DFT results

Formula	Case	Method	Remark	Shortest Ga–N bond length [Å]	Longest Ga–N bond length [Å]	d(Ga–F) [Å]
F-covered GaN(0001) (3 F per 4 topmost Ga)	surface Ga atom (bonded to 3 N and F; 1.8 Å below the surface's top heavy atom; one of 6 alike)	r²SCAN+rVV10	the slab has an unscreened polarization field	1.91	1.95	1.95